Within DFT-r2SCAN, LaRhSi (space group P213) (r2SCAN structure) is found to have a mean Fermi velocity vF of 3.86 ×10⁵ m/s.